According to DFT-HSE06, WGa$_2$ in R-3m, #166 has a C33 of 217.5 GPa, a C44 of 96.66 GPa, a ν$_H$ of 0.337, a polycrystalline longitudinal elastic wave velocity v$_l$ of 4.557 km s⁻¹, a polycrystalline transverse sound velocity of 2.258 km s⁻¹ and a Debye temperature Θ$_D$ from the average sound velocity of 296.1 K.
According to rVV10, Ti2S3Se in P-3m1 has a C33 of 42.77 GPa, a C44 of 12.66 GPa and a ν$_H$ of 0.237.
According to DFT-r2SCAN, Zr$_5$C in R-3m, #166 has a C33 of 179.9 GPa, a C44 of 23.87 GPa, a ν$_H$ of 0.318, a polycrystalline longitudinal elastic wave velocity v$_l$ of 5.012 km s⁻¹, a polycrystalline transverse sound velocity of 2.590 km s⁻¹ and a Debye temperature Θ$_D$ from the average sound velocity of 315.3 K.
According to SG4, CaPdO3 in P6322 has a C33 of 298.9 GPa, a C44 of 48.26 GPa, a ν$_H$ of 0.308, a polycrystalline longitudinal elastic wave velocity v$_l$ of 5.859 km s⁻¹, a polycrystalline transverse sound velocity of 3.086 km s⁻¹ and a Debye temperature Θ$_D$ from the average sound velocity of 432.1 K.
At the DFT-PBEsol level, Ta$_3$W$_2$Ru in P4/mmm, #123 shows a C33 of 443.3 GPa, a C44 of 88.90 GPa, a ν$_H$ of 0.335, a polycrystalline longitudinal elastic wave velocity v$_l$ of 4.824 km s⁻¹, a polycrystalline transverse sound velocity of 2.405 km s⁻¹ and a Debye temperature Θ$_D$ from the average sound velocity of 317.5 K.
At the DFT-PBEsol level, Pt$_2$Cu$_3$ in R-3m, #166 shows a C33 of 333.0 GPa, a C44 of 60.83 GPa, a ν$_H$ of 0.331, a polycrystalline longitudinal elastic wave velocity v$_l$ of 4.708 km s⁻¹, a polycrystalline transverse sound velocity of 2.369 km s⁻¹ and a Debye temperature Θ$_D$ from the average sound velocity of 335.8 K.
According to DFT-PBEsol, Ti$_2$Pd$_2$Ni$_2$InAl in P-4m2, #115 has a C33 of 191.6 GPa, a C44 of 78.51 GPa, a ν$_H$ of 0.373, a polycrystalline longitudinal elastic wave velocity v$_l$ of 5.293 km s⁻¹, a polycrystalline transverse sound velocity of 2.383 km s⁻¹ and a Debye temperature Θ$_D$ from the average sound velocity of 329.5 K.
At the DFT-PBEsol level, SrCuAsF in P4/nmm shows a C33 of 76.42 GPa, a C44 of 40.25 GPa, a ν$_H$ of 0.296, a polycrystalline longitudinal elastic wave velocity v$_l$ of 4.358 km s⁻¹, a polycrystalline transverse sound velocity of 2.347 km s⁻¹ and a Debye temperature Θ$_D$ from the average sound velocity of 299.7 K.